First-principles data

Compound  Space group  Method  Result
AgAlSn2Sr  I-4m2, no. 119  r²SCAN  PDOS(E_F) of strontium 4d orbitals per eV per atom of Sr 0.22; PDOS(E_F) of silver 4d orbitals per eV per atom of Ag 0.055; PDOS(E_F) of aluminum 3p orbitals per eV per atom of Al 0.17; PDOS(E_F) of tin 5s orbitals per eV per atom of Sn 0.082; PDOS(E_F) of tin 5p orbitals per eV per atom of Sn 0.25
Ir3Sn5Y2  Cmc21, no. 36  r²SCAN  PDOS(E_F) of yttrium 4d orbitals per eV per atom of Y 0.47; PDOS(E_F) of iridium 5d orbitals per eV per atom of Ir 0.38; PDOS(E_F) of tin 5s orbitals per eV per atom of Sn 0.042; PDOS(E_F) of tin 5p orbitals per eV per atom of Sn 0.28
NaH  Fm-3m  GW (G₀W₀@r²SCAN)  calculated minimum direct energy gap 7.67 eV; Z(VBM) 0.77; Z_CBM 0.83
Cl5FeMg  C2/c, no. 15  HSE  calculated minimum direct energy gap 3.01 eV
FePt6Rh2  P42/mnm, no. 136  r²SCAN  plasma energy 5.13 eV; Fermi-surface rms average of v_F 4.22 ×10⁵ m/s; figure of merit ρ_0λ 8.83 ×10⁻¹⁶ Ω m²; smallest principal plasma frequency 5.06 eV; ω_p,max 5.27 eV; resistivity–mean free path product along the best axis 8.51 ×10⁻¹⁶ Ω m²
Gd4Co3Ga16  P4/mmm  r²SCAN  logarithmic volume derivative of the magnetic moment 0.10; bulk modulus (K) 94.4 GPa
CuSrZn  C2/m, no. 12  r²SCAN  interband ε_2 at 0.5 eV 88; interband ε_2 at 0.75 eV 58; interband ε_2 at 1 eV 32; interband ε_2 at 1.25 eV 22; interband ε_2 at 1.5 eV 17; interband ε_2 at 2 eV 11
Hf2TiZn6  P6/mmm, no. 191  r²SCAN  G-modulus 76.9 GPa; modulus of elasticity in tension 189 GPa; transverse contraction ratio 0.23; crystal density 9.17 g/cc; bulk modulus (K) 117 GPa; universal anisotropy 0.19